Simulation summary

[SCAN] LiAuH2 (R-3m): hole effective mass (harmonic mean over directions) = 0.109 m0
[DFT (r2SCAN)] TaRh2Zn (Pmmm): E_form = -0.59 eV/atom
[hybrid DFT (HSE06)] LiGeP (R3m): calculated bandgap energy = 1.48 eV
[DFT (r2SCAN)] Li2YScSeS3 (Pm): E_form = -2.04 eV/atom
[DFT-PBEsol] K2Mg2PSb (P4mm) (remark: doubtful): relative permittivity εr (electronic contribution, averaged over directions) = 7.074, lattice thermal conductivity at 300 K, averaged over x, y and z = 2.423 W/(m·K), 300 K lattice thermal conductivity (LTC) transverse to the c axis = 3.048 W/(m·K), κL,c(300 K) = 1.171 W/(m·K), Tr(κL)/3 at 300 K with zero isotopic mass variance = 2.450 W/(m·K), long-wavelength refractive index n∞ averaged over polarisation directions = 2.660
[PBEsol+SOC] SrCaPt3Zn (R3m) (remark: doubtful: it includes the strain energy of another functional's geometry): E_form = -0.78 eV/atom
[DFT (r2SCAN)] ordered CuTe0.5S0.5 (Cmc21) (remark: without LO-TO splitting): highest Γ-point phonon frequency = 295 1/cm
[hybrid DFT (HSE06)] Hg5MnSe2Te4 (P3m1) (remark: not the ground state): calculated bandgap energy = 0.00 eV
[optPBE-vdW] discandium carbide (P-3m1): wavenumber of the lowest-lying optical phonon at the Brillouin zone centre (negative if imaginary) = 198.7 1/cm
[DFT-PBEsol] Ti3Ru4Cu (Pmmm): ρ(300 K) = 26.7 μΩ cm
[DFT (r2SCAN)] Pb2CoZnO2Se2 (P3m1) (remark: not the ground state): CBM effective mass = 2.80 m0
[PET-OMat-S (machine-learned potential)] KNaLiSb (R3m): elastic stiffness constant C44 = 4.97 GPa, Poisson's ratio (Voigt–Reuss–Hill average) = 0.213, longitudinal wave speed cL in a polycrystal = 3.264 km/s, polycrystalline shear wave velocity = 1.970 km/s, Debye temperature from elastic wave velocities = 201.2 K